DFT results

Task: estimate the DFT (LDA) result for a neutral vacancy on the Ti sublattice (V$_{Ti}$) in ZrTiSi$_{2}$ (zirconium titanium silicide) (space group Pmn2$_{1}$) (pure-element reservoirs, 32-atom supercell) (remark: doubtful: it includes the strain energy of another functional's geometry).
Answer: defect formation energy 3.54 eV

Q: What does DFT-PBEsol give for a neutral Al-on-In antisite (site 1 of 2) in In2Ga3AlAs6 (space group Pm) (24-atom cell, from the pure elements) (remark: doubtful)?
A: The defect formation energy is -0.47 eV.

Task: estimate the MACE-MPA-0+D3(BJ) (machine-learned potential) result for a neutral Ga-on-In antisite (site 1 of 2) in In2GaAl3N6 (space group Cm) (36-atom cell, from the pure elements).
Answer: defect formation energy -1.37 eV

Q: What does vdW-DF-C09 give for a neutral Ti-on-Mo antisite (site 1 of 2) in WTiMo2Te8 (space group P3m1) (36-atom cell, from the pure elements) (remark: doubtful: it includes the strain energy of another functional's geometry)?
A: The defect formation energy is -0.82 eV.

Task: estimate the DFT-PBE result for a neutral Co antisite on the Fe site (Co$_{Fe}$) (next to 4 B, 4 Co and 7 Fe) in Fe$_{3}$CoB$_{2}$ (iron cobalt boride) (space group Fmm2) (pure-element reservoirs, 36-atom supercell).
Answer: defect formation energy 0.08 eV

Task: estimate the DFT-PBE result for a neutral vacancy on the Ge sublattice (V$_{Ge}$) in K$_{2}$GeAs$_{2}$ (space group Ibam) (pure-element reservoirs, 30-atom supercell).
Answer: defect formation energy 3.16 eV

Task: estimate the PBE+D3(BJ) result for neutral interstitial As (As$_{i}$) in In$_{2}$GaSbAs$_{2}$ (space group P3m1) (pure-element reservoirs, 36-atom supercell) (remark: doubtful: it includes the strain energy of another functional's geometry).
Answer: defect formation energy 2.31 eV

Task: estimate the DFT-PBE result for a neutral vacancy on the Ti sublattice (V$_{Ti}$) in TiTaC$_{2}$ (titanium tantalum carbide) (space group R$\bar{3}$m) (pure-element reservoirs, 28-atom supercell) (remark: doubtful: it includes the strain energy of another functional's geometry).
Answer: defect formation energy 6.17 eV

Task: estimate the DFT-PBE result for a neutral Sc antisite on the Ga site (Sc$_{Ga}$) in ScGaN$_{2}$ (scandium gallium nitride) (space group Cm) (referenced to the elemental phases, 32 atoms per supercell, biaxial ε$_{∥}$ = +1% in (11$\bar{2}$0)).
Answer: defect formation energy -2.73 eV

Task: estimate the DFT (LDA) result for a neutral vacancy on the Ca sublattice (V$_{Ca}$) in Ca-Cu compound CaCu$_{5}$ (space group P6/mmm) (36-atom supercell, Ca-rich conditions) (remark: doubtful: it includes the strain energy of another functional's geometry).
Answer: defect formation energy 3.74 eV

Task: estimate the DFT-PBEsol result for neutral interstitial Hf (Hf$_{i}$) in Zr$_{3}$Hf$_{3}$N$_{8}$ (zirconium hafnium nitride) (space group Imm2) (pure-element reservoirs, 28-atom supercell) (remark: doubtful: it includes the strain energy of another functional's geometry).
Answer: defect formation energy -0.10 eV

Q: What does PET-OMAD-S (machine-learned potential) give for a neutral Y antisite on the In site (Y$_{In}$) in Y$_{3}$InP$_{4}$ (yttrium indium phosphide) (space group Pm$\bar{3}$m) (pure-element reservoirs, 32-atom supercell)?
A: The defect formation energy is -3.45 eV.

Q: What does DFT-PBE give for a neutral Si antisite on the Sn site (Si$_{Sn}$) in SnSi$_{3}$ (tin silicide) (space group P3m1) (36-atom supercell, Sn-rich conditions)?
A: The defect formation energy is -0.69 eV.

Q: What does r²SCAN+rVV10 give for a neutral Se antisite on the Te site (Se$_{Te}$) (site 4 of 4) in Bi$_{3}$Te$_{2}$Se (space group P3m1) (pure-element reservoirs, 36-atom supercell) (remark: doubtful: it includes the strain energy of another functional's geometry)?
A: The defect formation energy is -0.34 eV.

Task: estimate the DFT-PBEsol result for a neutral Cu antisite on the P site (Cu$_{P}$) in MgCuP (magnesium copper phosphide) (space group Pnma) (pure-element reservoirs, 24-atom supercell).
Answer: defect formation energy 1.88 eV

Task: estimate the rSCAN result for a neutral vacancy on the O sublattice (V$_{O}$) in alpha-cristobalite silicon(IV) oxide (space group P4$_{3}$2$_{1}$2) (24-atom supercell, Si-rich conditions) (remark: doubtful: it includes the strain energy of another functional's geometry).
Answer: defect formation energy 0.96 eV

Task: estimate the r²SCAN+rVV10 result for a neutral Cs vacancy in CsCu2Br3 (space group Cmcm) (24-atom cell, from the pure elements) (remark: doubtful: it includes the strain energy of another functional's geometry).
Answer: defect formation energy 3.85 eV

Q: What does PET-OMAD-S (machine-learned potential) give for a neutral Pt antisite on the Ge site (Pt$_{Ge}$) (site 2 of 3) in Pt$_{8}$Ge$_{3}$Si$_{5}$ (space group Cm) (pure-element reservoirs, 32-atom supercell)?
A: The defect formation energy is 1.06 eV.

Q: What does r²SCAN+D3(BJ)+SOC give for a neutral vacancy on the Se sublattice (V$_{Se}$) (site 3 of 3) in Mo$_{2}$Se$_{3}$Te (space group P3m1) (referenced to the elemental phases, 24 atoms per supercell, biaxial ε$_{∥}$ = -1.5% in (0001)) (remark: doubtful: it includes the strain energy of another functional's geometry)?
A: The defect formation energy is 3.00 eV.

Q: What does DFT-PBE give for neutral interstitial Se (Se$_{i}$) in Mo$_{2}$S$_{3}$Se (space group Pmm2) (pure-element reservoirs, 24-atom supercell) (remark: doubtful: it includes the strain energy of another functional's geometry)?
A: The defect formation energy is 3.10 eV.

Q: What does BLYP give for a neutral Ti-on-Zr antisite in HfTiZr2O8 (space group I-42m) (48-atom cell, from the pure elements) (remark: doubtful: it includes the strain energy of another functional's geometry)?
A: The defect formation energy is 1.07 eV.

Q: What does DFT-PBEsol give for a neutral N interstitial in RhTe (space group P63/mmc) (32-atom cell, Rh-rich) (remark: doubtful)?
A: The defect formation energy is 2.72 eV.

Q: What does DFT-PBE give for the neutral Nb self-interstitial in NbWTe4 (space group P-6m2, no. 187) (relative to the pure elements, supercell of 24 atoms) (remark: doubtful: it includes the strain energy of another functional's geometry)?
A: The defect formation energy is 1.37 eV.

Q: What does DFT (LDA) give for a neutral H interstitial (H$_{i}$) in Mg$_{3}$MnTe$_{4}$ (magnesium manganese telluride) (space group P$\bar{4}$m2) (pure-element reservoirs, 32-atom supercell)?
A: The defect formation energy is 0.25 eV.